DD-PBE0 on HSE06 geometries gives the complex formed by a substitutional Cl impurity at the C site and a substitutional vanadium impurity at the Si site in 4H-SiC (4H polytype, charge 0, spin 1, on the quasi-cubic site of C and the quasi-cubic site of Si, about Cs symmetry, nucleus: C with 3 Si at 1.84 Å and 1 V at 1.98 Å, 1.98 Å from the atom with the most spin, mean of 3 alike) an isotropic ¹³C hyperfine coupling a of -9.99 MHz, an axial ¹³C hyperfine coupling b (A∥ = a + 2b) of 1.57 MHz and a net spin on the atom (in its Voronoi cell) of 0.005 electrons.